DFT results

Within HSE06 hybrid DFT, Pb2SnSSe2 (I4mm) is found to have a lattice parameter along the a axis of 4.284 Å, a lattice parameter c of 18.39 Å, a ρ_calc of 7.112 g/cm³ and an avg. NN distance rNN of 2.857 Å. Cu6SnWSe4S4 (Imm2) was studied in r2SCAN meta-GGA, where its lattice parameter along the a axis equals 7.785 Å, its unit-cell parameter b equals 7.842 Å, its lattice parameter c equals 11.04 Å, its ρ_calc equals 5.557 g/cm³ and its avg. NN distance rNN equals 2.329 Å. ordered ZnSe0.5Te0.5 (I-42d) was studied in r2SCAN meta-GGA, where its lattice parameter along the a axis equals 5.890 Å, its lattice parameter c equals 11.77 Å, its ρ_calc equals 5.487 g/cm³, its avg. NN distance rNN equals 2.512 Å and its Zn–neighbour distance averaged over the 4 closest atoms equals 2.552 Å. Experiment gives Na3SbS4 (I-43m) a = 7.191 Å (cubic). Within HSE06 hybrid DFT, Na3SbS4 (I-43m) is found to have a lattice parameter along the a axis of 7.200 Å, a ρ_calc of 2.838 g/cm³ and an avg. NN distance rNN of 2.566 Å. Within r2SCAN meta-GGA, BaB2SnO6 (R-3) is found to have a lattice parameter along the a axis of 5.040 Å, a lattice parameter c of 17.62 Å, a ρ_calc of 4.803 g/cm³, an avg. NN distance rNN of 1.578 Å, a minimum first-shell coordination distance d_min of Sn of 2.051 Å and a distance from tin to the furthest atom in its first coordination sphere of 2.051 Å. As measured, C (Fd-3m) has a = 3.567 Å (diamond, 298 K, natural specimen, X-ray diffraction) and a density of 3.52 g/cm³ (diamond, CVD). Within r2SCAN meta-GGA, C (Fd-3m) is found to have a lattice parameter along the a axis of 3.563 Å, a ρ_calc of 3.527 g/cm³, an avg. NN distance rNN of 1.543 Å and a C–neighbour distance averaged over the 4 closest atoms of 1.543 Å. Within r2SCAN meta-GGA, NiGe (P4/nmm) ((110) biaxial strain, ε = -4.5%) is found to have a lattice parameter along the a axis of 3.275 Å, a lattice parameter c of 4.553 Å, a ρ_calc of 8.957 g/cm³, an avg. NN distance rNN of 2.240 Å, a minimum first-shell coordination distance d_min of Ni of 2.240 Å and a distance from nickel to the furthest atom in its first coordination sphere of 2.779 Å. MgCd2Se3 (Cmc21) (-2% biaxial strain in the (001) plane) was studied in HSE06 hybrid DFT, where its lattice parameter along the a axis equals 12.65 Å, its unit-cell parameter b equals 7.303 Å, its lattice parameter c equals 7.128 Å, its ρ_calc equals 4.902 g/cm³, its avg. NN distance rNN equals 2.580 Å and its minimum first-shell coordination distance d_min of Cd equals 2.637 Å. ordered Hf0.2Zr0.8Se2 (P-3m1) was studied in r2SCAN+rVV10, where its lattice parameter along the a axis equals 3.782 Å, its lattice parameter c equals 30.93 Å, its ρ_calc equals 5.777 g/cm³, its avg. NN distance rNN equals 2.687 Å, its minimum first-shell coordination distance d_min of Se equals 2.675 Å and its distance from selenium to the furthest atom in its first coordination sphere equals 2.690 Å. Ti2MgC (P63/mmc) was studied in r2SCAN meta-GGA, where its lattice parameter along the a axis equals 3.092 Å, its lattice parameter c equals 14.94 Å, its ρ_calc equals 3.546 g/cm³ and its avg. NN distance rNN equals 2.355 Å. YScCu2Ga2 (P-3m1) (at 6 GPa) was studied in r2SCAN meta-GGA, where its lattice parameter along the a axis equals 4.196 Å, its lattice parameter c equals 6.609 Å, its ρ_calc equals 6.599 g/cm³, its avg. NN distance rNN equals 2.590 Å, its minimum first-shell coordination distance d_min of Ga equals 2.423 Å and its distance from gallium to the furthest atom in its first coordination sphere equals 2.423 Å. Experimentally, MoTe2 (P63/mmc) at ambient pressure has a density of 7.7 g/cm³. 3R-MoTe2 (under an applied pressure of 1.5 GPa) was studied in r2SCAN+rVV10, where its lattice parameter along the a axis equals 3.529 Å, its lattice parameter c equals 20.81 Å, its ρ_calc equals 7.794 g/cm³, its avg. NN distance rNN equals 2.716 Å, its minimum first-shell coordination distance d_min of Te equals 2.715 Å and its distance from tellurium to the furthest atom in its first coordination sphere equals 2.717 Å. Within r2SCAN meta-GGA, InAu2Sb (R-3m) is found to have a lattice parameter along the a axis of 4.183 Å, a lattice parameter c of 18.11 Å, a ρ_calc of 11.45 g/cm³, an avg. NN distance rNN of 2.846 Å, a minimum first-shell coordination distance d_min of Sb of 2.851 Å and a distance from antimony to the furthest atom in its first coordination sphere of 2.851 Å. SnIn4O8 (C2/m) (under uniaxial strain of -2.4% in the [001] direction) was studied in r2SCAN meta-GGA (remark: doubtful: two programs disagree under PBEsol), where its lattice parameter along the a axis equals 13.36 Å. Within r2SCAN meta-GGA, ordered ZrMoAl0.75Ga0.25 (Amm2) is found to have a lattice parameter along the a axis of 5.402 Å, a unit-cell parameter b of 5.402 Å, a lattice parameter c of 14.88 Å, a ρ_calc of 6.876 g/cm³, an avg. NN distance rNN of 2.734 Å and a minimum first-shell coordination distance d_min of Ga of 2.728 Å. Within r2SCAN meta-GGA, ordered Si0.5Ge0.5 (P21) (under uniaxial strain of -2% in the [100] direction) is found to have a lattice parameter along the a axis of 5.690 Å, a unit-cell parameter b of 6.973 Å, a lattice parameter c of 5.828 Å, a ρ_calc of 4.340 g/cm³, an avg. NN distance rNN of 2.395 Å and a minimum first-shell coordination distance d_min of Ge of 2.388 Å.